Calculated properties

At the r2SCAN level, Cr6Ti5MgGe6 (space group Amm2, #38) shows a formation energy per atom of -0.36 eV per atom.
According to r²SCAN+U, Pd2NiO5 (space group P-1, #2) has a formation energy per atom of -0.70 eV per atom.
According to r2SCAN, NaTa2Se (space group P4/nmm) (no spin) has a formation energy per atom of -0.43 eV per atom.
According to r²SCAN+U+rVV10, LiCoRh2F12 (space group R-3) has a formation energy per atom of -1.99 eV per atom.
At the r²SCAN+U level, Mo2O5 (space group C2/m, #12) shows a formation energy per atom of -1.91 eV per atom.
At the r2SCAN level, Zr2Ca3O4 (space group P-3m1, #164) shows a formation energy per atom of -2.76 eV per atom.
At the r²SCAN+rVV10 level, Cu3VP2 (space group P-4m2, #115) shows a formation energy per atom of -0.26 eV per atom.
At the r²SCAN+U level, IrTiInO5 (space group Pna2_1, #33) shows a formation energy per atom of -2.03 eV per atom.
According to r2SCAN, NbRbO3 (space group R-3, #148) has a formation energy per atom of -2.72 eV per atom.
At the r²SCAN+U level, AuCrF3 (space group P4/nmm) shows a formation energy per atom of -2.08 eV per atom.
According to r2SCAN, SnCo3Si (space group P-6m2, #187) has a formation energy per atom of -0.07 eV per atom.
At the r2SCAN level, WZn3PrN5 (space group P2_1, #4) shows a formation energy per atom of -0.55 eV per atom.
At the r2SCAN level, Fe4DySi2 (space group Pnnm, #58) (spin-restricted) shows a formation energy per atom of -0.10 eV per atom.
According to r²SCAN+U, Sr2LaCoO5 (space group P4/nmm) has a formation energy per atom of -2.78 eV per atom.
At the r²SCAN+U level, GaInNiO4 (space group C2/c, #15) shows a formation energy per atom of -1.82 eV per atom.
At the r2SCAN level, Fe2GeAs (space group P-6m2, #187) shows a formation energy per atom of 0.00 eV per atom.
According to r2SCAN, Pd6VSb (space group Fm-3m, #225) has a formation energy per atom of -0.32 eV per atom.
According to r2SCAN, LiBH4 (space group P4_2/n, #86) has a formation energy per atom of -0.36 eV per atom. In experiments on LiBH4 (Pnma), the formation enthalpy is -184.7 kJ/mol (298 K).
At the r²SCAN+U level, Mo11MnBa6Cs12O48 (space group P1, #1) shows a formation energy per atom of -2.37 eV per atom.
According to r²SCAN+U, NbCr2O6 (space group P2_1/c, #14) has a formation energy per atom of -2.52 eV per atom.
According to r²SCAN+rVV10, VScAsSe2 (space group P4/nmm, #129) has a formation energy per atom of -1.05 eV per atom.
According to r2SCAN, Ba5CAs2 (space group P-3) has a formation energy per atom of -0.83 eV per atom.
At the r2SCAN level, Ga2ZnSiO6 (space group Pbcm, #57) shows a formation energy per atom of -2.28 eV per atom.
At the r2SCAN level, Os3MnLi (space group C2/m, #12) shows a formation energy per atom of 0.02 eV per atom.